We ran r2SCAN on Ag2 Mg6 Rh1 (P-3m1) and found that its absorption cross section per unit volume of a small sphere in water from 400 to 700 nm is 15 μm²/μm³ and its absorption cross section per unit volume of a small sphere in water from 700 to 1350 nm is 4.6 μm²/μm³. We ran r2SCAN on Cu4 Hf2 Si4 Ti1 (Immm) and found that its absorption cross section per unit volume of a small sphere in water from 400 to 700 nm is 11 μm²/μm³ and its absorption cross section per unit volume of a small sphere in water from 700 to 1350 nm is 5.2 μm²/μm³. We ran r2SCAN on Co2 Hf1 Mg1 (P4/mmm) and found that its absorption cross section per unit volume of a small sphere in water from 400 to 700 nm is 14 μm²/μm³ and its absorption cross section per unit volume of a small sphere in water from 700 to 1350 nm is 4.8 μm²/μm³. When Nb2 Ni9 Zn1 (P4/mmm) is calculated with r2SCAN, the absorption cross section per unit volume of a small sphere in water from 400 to 700 nm is 8.4 μm²/μm³ and the absorption cross section per unit volume of a small sphere in water from 700 to 1350 nm is 2.3 μm²/μm³. When Ca5Zn4Al (P4/mmm) is calculated with r2SCAN, the absorption cross section per unit volume of a small sphere in water from 400 to 700 nm is 28 μm²/μm³ and the absorption cross section per unit volume of a small sphere in water from 700 to 1350 nm is 8.3 μm²/μm³. We ran r2SCAN on Mg3Pd4Bi (R-3m) and found that its absorption cross section per unit volume of a small sphere in water from 400 to 700 nm is 23 μm²/μm³ and its absorption cross section per unit volume of a small sphere in water from 700 to 1350 nm is 4.6 μm²/μm³. When Pt2 Rh1 Sn2 Y3 Zn1 (Amm2) is calculated with r2SCAN, the absorption cross section per unit volume of a small sphere in water from 400 to 700 nm is 13 μm²/μm³ and the absorption cross section per unit volume of a small sphere in water from 700 to 1350 nm is 7.4 μm²/μm³. We ran r2SCAN on Al3 Ba5 In2 Sn1 (P-6m2) and found that its absorption cross section per unit volume of a small sphere in water from 400 to 700 nm is 15 μm²/μm³ and its absorption cross section per unit volume of a small sphere in water from 700 to 1350 nm is 4.9 μm²/μm³. We ran r2SCAN on B1 Co2 P1 Y1 (I4mm) and found that its absorption cross section per unit volume of a small sphere in water from 400 to 700 nm is 17 μm²/μm³ and its absorption cross section per unit volume of a small sphere in water from 700 to 1350 nm is 7.0 μm²/μm³. When As4 Ca2 Pt3 Rh1 (P-4m2) is calculated with r2SCAN, the absorption cross section per unit volume of a small sphere in water from 400 to 700 nm is 23 μm²/μm³ and the absorption cross section per unit volume of a small sphere in water from 700 to 1350 nm is 5.7 μm²/μm³. We ran r2SCAN on Cr5B2P (I4/mcm) and found that its absorption cross section per unit volume of a small sphere in water from 400 to 700 nm is 12 μm²/μm³ and its absorption cross section per unit volume of a small sphere in water from 700 to 1350 nm is 4.0 μm²/μm³. When Ag1 Ca4 Mg3 (P4/mmm) is calculated with r2SCAN, the absorption cross section per unit volume of a small sphere in water from 400 to 700 nm is 38 μm²/μm³ and the absorption cross section per unit volume of a small sphere in water from 700 to 1350 nm is 6.8 μm²/μm³. When Al2 Hf6 Ru1 (P-62m) is calculated with r2SCAN, the absorption cross section per unit volume of a small sphere in water from 400 to 700 nm is 13 μm²/μm³ and the absorption cross section per unit volume of a small sphere in water from 700 to 1350 nm is 5.5 μm²/μm³. When Pt2 Te1 (P63/mmc) is calculated with r2SCAN, the absorption cross section per unit volume of a small sphere in water from 400 to 700 nm is 15 μm²/μm³ and the absorption cross section per unit volume of a small sphere in water from 700 to 1350 nm is 4.1 μm²/μm³. When ScHf4Zr3N8 (R-3m) is calculated with r2SCAN, the absorption cross section per unit volume of a small sphere in water from 400 to 700 nm is 67 μm²/μm³ and the absorption cross section per unit volume of a small sphere in water from 700 to 1350 nm is 0.81 μm²/μm³. When Bi4 In3 Mg4 (Immm) is calculated with r²SCAN+rVV10, the absorption cross section per unit volume of a small sphere in water from 400 to 700 nm is 10 μm²/μm³ and the absorption cross section per unit volume of a small sphere in water from 700 to 1350 nm is 3.4 μm²/μm³. When Bi1 Hf1 O6 Sn1 (P42nm) is calculated with r2SCAN, the absorption cross section per unit volume of a small sphere in water from 400 to 700 nm is 10 μm²/μm³ and the absorption cross section per unit volume of a small sphere in water from 700 to 1350 nm is 12 μm²/μm³. We ran r2SCAN on Cd1 Ga2 In1 Sr1 (I-4m2) and found that its absorption cross section per unit volume of a small sphere in water from 400 to 700 nm is 12 μm²/μm³ and its absorption cross section per unit volume of a small sphere in water from 700 to 1350 nm is 6.0 μm²/μm³. We ran r²SCAN+rVV10 on Ge1 La2 Te1 (R-3m) and found that its absorption cross section per unit volume of a small sphere in water from 400 to 700 nm is 13 μm²/μm³ and its absorption cross section per unit volume of a small sphere in water from 700 to 1350 nm is 6.2 μm²/μm³. We ran r2SCAN on As1 Pd1 Tb1 (Pnma) and found that its absorption cross section per unit volume of a small sphere in water from 400 to 700 nm is 11 μm²/μm³ and its absorption cross section per unit volume of a small sphere in water from 700 to 1350 nm is 2.8 μm²/μm³. We ran r2SCAN on Hf2 P4 Sc1 Y1 (P2/m) and found that its absorption cross section per unit volume of a small sphere in water from 400 to 700 nm is 14 μm²/μm³ and its absorption cross section per unit volume of a small sphere in water from 700 to 1350 nm is 14 μm²/μm³. We ran r2SCAN on Nb2 Pt1 Zr2 (I4/mmm) and found that its absorption cross section per unit volume of a small sphere in water from 400 to 700 nm is 13 μm²/μm³ and its absorption cross section per unit volume of a small sphere in water from 700 to 1350 nm is 3.8 μm²/μm³. When Nb14ZnSn (P4/mmm) is calculated with r2SCAN, the absorption cross section per unit volume of a small sphere in water from 400 to 700 nm is 12 μm²/μm³ and the absorption cross section per unit volume of a small sphere in water from 700 to 1350 nm is 3.3 μm²/μm³. When Fe1 Rh2 Si1 (Cmcm) is calculated with r2SCAN, the absorption cross section per unit volume of a small sphere in water from 400 to 700 nm is 13 μm²/μm³ and the absorption cross section per unit volume of a small sphere in water from 700 to 1350 nm is 4.9 μm²/μm³.